Pd2GeSi (Pmn21), (100) surface, 3.4 Å film | GGA-PBE (remark: doubtful) | N(E) within ~0.2 eV of EF 0.279 states/eV per atom